Computed values

Formula & Symmetry & Case & Theory & Remark & Result \\
\hline
GaN(0001) (initially 0.75 ML OH + 0.25 ML H$_2$O filling the Ga top sites) with 8.6 F atoms per nm² in place of OH & - & reaction OH(surface) + HF(g) → F(surface) + H2O(g), A = 1.05 nm² per surface cell & RPBE//r2SCAN+rVV10 & not checked against measurements; the polar slab has an unscreened field; the starting surface has a lower form & mean energy of reaction for building up this coverage from zero -0.30 eV; ΔE$_r$ averaged over the coverage interval starting at 5.7 nm⁻² and ending at this coverage -0.18 eV \\
gas-phase reaction SiCl3(iPr-amd) → SiCl3 + iPr-amd & - & iPr-amd: N,N'-diisopropylacetamidinato & a collision-limit estimate on CCSD(T)//PBE0-D3(BJ) & not checked against measurements & upper-bound log10 k(p→∞) at 200 °C, with k in s⁻¹ -25.0; upper-bound log10 k(p→∞) at 300 °C, with k in s⁻¹ -17.0; upper-bound log10 k(p→∞) at 400 °C, with k in s⁻¹ -11.3 \\
tetragonal TiBaO$_3$ & P4mm & tetragonal perovskite structure, in shear on (010) along [100], other stresses relaxed & r2SCAN meta-GGA & in r2SCAN the structure is unstable, or nearly so, even before it's strained; on a k-mesh that may miss the band edges & computed band-gap energy under 17.5% shear deformation 1.55 eV; computed band-gap energy under 21% shear deformation 1.34 eV; computed band-gap energy under 22.8% shear deformation 1.30 eV \\
single gas-phase pair of neutral La and Au atoms & - & lowest-energy electronic state found & scalar-relativistic r2SCAN & - & highest occupied molecular orbital energy at a separation of 0.9 Å -2.47 eV; highest occupied molecular orbital energy at a separation of 1 Å -2.36 eV; highest occupied molecular orbital energy at a separation of 1.1 Å -2.79 eV; highest occupied molecular orbital energy at a separation of 1.2 Å -3.03 eV; highest occupied molecular orbital energy at a separation of 1.3 Å -3.11 eV; highest occupied molecular orbital energy at a separation of 1.4 Å -3.10 eV \\
intermediate complex in the gas-phase conversion of Pt(CH$_3$)$_2$(CO)$_2$ and SiH$_4$ into Pt(SiH$_3$)(CH$_3$)(CO)$_2$ and CH$_4$ & - & multiplicity 1, with Pt–C (breaking) and Pt–Si (forming) as its only reacting bonds & PW6B95-D3(BJ)//ωB97X-D3(BJ) & not checked against measurements & H(298 K) − ΣH(free reactants, 298 K) 44.1 kJ mol⁻¹ \\
B4 ZnO & - & Cu at the Zn position adjacent to N at the O position, charge +2, spin 1, about Cs symmetry, nucleus: Zn with 4 O at 1.92 to 2.11 Å, 2.72 Å from the atom with the most spin, mean of 2 alike & HSE06 hybrid DFT & - & C$_Q$(⁶⁷Zn) 32.1 MHz; η$_{EFG}$ 0.18; spin-up minus spin-down electron count in the atom's Voronoi cell 0.009 electrons; site-projected net spin of s character (PAW sphere) 0.001 electrons; p-orbital spin population in the atom's PAW sphere 0.003 electrons; atomic d spin population ρ$_d$ (PAW sphere) 0.004 electrons \\
amorphous In-Ga-Zn oxide (In:Ga:Zn = 5:1:3) & - & O atom (bonded to 4 In; 3.29 Å from the defect) at an O vacancy holding one H (charge -1; as H on metal; the missing O was bonded to 3 In and 1 Zn; nearest metals In at 1.7 Å, Zn at 2.1 Å, In at 2.5 Å, In at 2.6 Å and In at 3.4 Å) & r2SCAN meta-GGA & such values missed their lab check; a learned potential made the glass; it may ionize in a larger cell; metals trap two of the electrons, and in HSE06 such forms are almost never as stable as charge +1 & C_Q(¹⁷O) 0.88 MHz; quadrupolar asymmetry 0.79 \\
ligand exchange [CeCl(H₂O)₇]³⁺ + Cl⁻ → [CeCl₂(H₂O)₆]²⁺ + H₂O in water & - & - & PBE0-D3(BJ)/SMD//B3LYP-D4 with no outer waters & the same calculation in ωB97M-V/SMD missed its lab check; the method's mean absolute error on like measurements is 8.8 log units & log₁₀ K$_{bind}$ (25 °C) 11.5 \\
O-doped Σ3 (112)[1-10] symmetric tilt grain boundary in bcc Mo & - & solute concentration at the boundary of 1 atom/0.73 nm² & r2SCAN meta-GGA & not checked against measurements & free surface segregation energy E$_{seg}$ (bulk Mo interstitial reference, most stable site on either fracture surface, exothermic negative) -4.12 eV \\
a 6-atom Cu cluster on Si(100)-(2×1), with one NH2 and one H on each dimer, and every NH2 on the same side of the row & - & unreacted with the surface & HSE06+D3(BJ)//r2SCAN+rVV10 & the same calculation in r2SCAN+rVV10 missed its lab check; an atom lies within the surface; a larger cell may hold a lower, longer shape; rests on an intact structure that is metastable against reacting with the surface; the flat form isn't level & energy of the heaped or upright form less the flat-lying form -0.49 eV \\
benzene adsorbed on hydroxylated monoclinic ZrO2(-111), with 4.5 bridging OH per nm² & - & molecularly adsorbed at 0.75 per nm² & r2SCAN+rVV10 & - & d$_{min}$(C_ads-Zr_surf) 3.05 angstrom \\
Au on free-standing 1L h-BN with a V_B whose 3 under-coordinated rim atoms are replaced by O & - & - & r2SCAN+rVV10 & this method missed its lab check & binding energy at the most stable site, relative to the free atom (positive = bound) 0.55 eV; penetration transition-state energy vs. free atom 2.67 eV; relative energy of the deepest site (zero: Au atom in its bulk) 3.27 eV; energy of the penetration transition state referenced to bulk Au 6.49 eV; energy at the global minimum site vs. adatom on the pristine sheet -0.01 eV; energy relative to an adatom on the pristine sheet at the transition state for passing through 3.22 eV \\
amorphous In-Zn oxide (In:Zn = 1:1) & - & In atom (bonded to 5 O; 3.05 Å from the defect) at interstitial H (charge -1; as a hydroxyl; nearest metals In at 2.6 Å, In at 2.6 Å, Zn at 2.7 Å, In at 2.7 Å and Zn at 2.7 Å) & r2SCAN meta-GGA & such values missed their lab check, which had only other elements; a learned potential made the glass; the structure isn't a minimum in HSE06; it may ionize in a larger cell; metals trap two of the electrons, and in HSE06 such forms are almost never as stable as charge +1; includes a lasting rearrangement of the glass & ¹¹⁵In nuclear quadrupole coupling constant (C_Q) -302 MHz; quadrupolar asymmetry 0.47 \\
bare W(110) & - & reaction CF3COOH → C2OF3* + O* + H* (in which further bonds part too), 1.13 nm² cell, gas at 10 Pa & transition-state theory on optB88-vdW//r2SCAN+rVV10 & r2SCAN+rVV10 missed its lab check on sticking probabilities & Arrhenius activation energy of the reaction from the adsorbed state at 250 °C 0.50 eV; log10 of the rate constant from the adsorbed state in s⁻¹ at 250 °C 8.5; base-10 logarithm of the reactive sticking coefficient, 250 °C 0.0 \\
t-Hf$_{0.5}$Zr$_{0.5}$O$_2$ (space group P42/nmc) co-doped with 12.5% La and 6.25% Ge on cation sites plus 3.12% compensating V_O per O site & - & no applied stress, one SQS realization with cell contents Hf$_{13}$Zr$_{13}$La$_4$Ge$_2$O$_{62}$ & HSE06 hybrid DFT & not checked against measurements; the tetragonal cell is distorted, and is tetragonal only on average & one third of the trace of the optical dielectric tensor 4.42 \\
NH$_3$ on hydroxylated anatase TiO$_2$(001) with 4.7 terminal OH per nm² & - & molecularly adsorbed at 0.78 per nm² & HSE06-D3//r2SCAN+rVV10 & not checked against measurements; the real surface's reconstruction is left out; at best metastable, as a reacted form is lower in r2SCAN+rVV10 & adsorption energy, negative when adsorption is favourable -0.84 eV \\
gaseous Li(OAc) & - & name: (acetato)lithium & ωB97M-V//ωB97X-D3(BJ) & more diffuse functions might bind the anion more & contribution of lithium 2s atomic orbitals to the molecular orbital holding the excess electron in the relaxed anion 68 %; proportion of the added electron's orbital lying outside the occupied shells of the free atoms at the optimized anion geometry 29 %; √⟨r²⟩ of the excess-electron orbital at the anion's equilibrium structure 4.2 angstrom \\
P substituted for Si at the (011) twin boundary in TiSi$_2$ (C54 structure) & - & solute density 3.53 per nm², axis labels chosen so that a < b < c & LAK + Landauer transport & the same calculation in r2SCAN missed its lab check on pure metals' clean boundaries; the solute hardly binds there; the solute's site lies off the boundary plane; may not be converged & RA_doped − RA_clean 0.181 fΩ m²; RA 0.995 fΩ m²; average reflection probability R 38.0 %; Landauer conductance per unit area 0.3819 ×10¹⁵ S/m² \\
Ge-I & - & substitutional C adjacent to F in an interstitial position, most stable geometry for each charge state & HSE06 hybrid DFT & - & hydrostatic strain-induced shift in formation energy for charge state q = +1 at ΔV/V = -1.5%, with E$_F$ at the valence band maximum -72 meV; hydrostatic strain-induced shift in formation energy for charge state q = +1 at ΔV/V = +1.5%, with E$_F$ at the valence band maximum 68 meV; change in defect formation energy at -2% biaxial strain in the (001) plane, most favorable orientation, charge state +1, Fermi level at the VBM -61 meV; change in defect formation energy at +2% biaxial strain in the (001) plane, most favorable orientation, charge state +1, Fermi level at the VBM 245 meV; E$_{form}$(ε = -1%) − E$_{form}$(ε = 0), uniaxial σ ∥ [110], q = +1, E$_F$ = E$_V$, lowest-energy orientation -4 meV; E$_{form}$(ε = +1%) − E$_{form}$(ε = 0), uniaxial σ ∥ [110], q = +1, E$_F$ = E$_V$, lowest-energy orientation 19 meV \\
loss of one Cl atom from adsorbed SiCl$_3$I to the Ni/Si-terminated NiSi(111) surface, leaving SiCl$_2$I* and Cl* & - & - & optB88-vdW//rev-vdW-DF2 & not checked against measurements & energy of reaction with all species adsorbed separately -1.57 eV \\
first intermediate in the aqueous cleavage of the Si-O bond of SiF2-O in the ring SiF2O(SiH2O)3 (a cluster model of SiO2) by acid hydrolysis with H3O⁺ & - & 3 further explicit waters, etchant at 1 mol/L, associative path; at this point: adduct & ωB97M-V/SMD//B3LYP-D4 & - & Si-O Wiberg bond order (bond to the leaving group) 0.67; net atomic charge of the silicon centre from intrinsic atomic orbitals 1.98 e; intrinsic atomic orbital (IAO) charge of the departing oxygen -1.00 e \\
gas-phase reaction Ru(C5Me5)2 → Ru(C5Me5) + C5Me5 & - & - & r2SCAN-D4//PBE0-D3(BJ) & not checked against measurements & BDE at 298 K 563.2 kJ mol⁻¹ \\
gas-phase electron–CH$_2$FCF$_2$ collision process yielding the C$_2$HF$_3$⁺ fragment ion, a neutral H atom and 2 free electrons & - & parent molecule: 1,1,2-trifluoroethyl radical & ωB97M-V//ωB97X-D3(BJ) & not checked against measurements & 0 K thermochemical threshold energy 11.62 eV \\
sinoite (Si$_2$ON$_2$) & - & Pt at the Si position & HSE06 hybrid DFT & - & zero-phonon line for hole capture in charge state -2 4.00 eV; Franck-Condon shift d$_{FC}$ for capture of a hole by a center of charge -2 1.06 eV; average vibrational quantum for hole capture by a center of charge -2 71 meV; HR factor S, lower limit (h⁺ capture, charge state -2) 14.9; classical hole capture barrier (q = -2) 2.02 eV; emission maximum assuming radiative hole capture by a center of charge -2 2.93 eV \\